We ran HSE06 on H_i–F_i in monoclinic hafnium(IV) oxide (spin-polarized, total moment 0 μB at charge state 0 and 1 μB at charge state -1) (remark: one charge is never the lowest (negative U); such values missed their lab check) and found that its structural relaxation energy of the q = 0 state from the atomic positions of the q = -1 state is 0.97 eV, its electron–phonon coupling strength (Huang–Rhys factor) in charge state 0, from the geometry of charge state -1 is 25, its ħΩ (charge 0, 0/-1 configuration coordinate) is 32 meV and its ħΩ (charge -1, 0/-1 configuration coordinate) is 28 meV.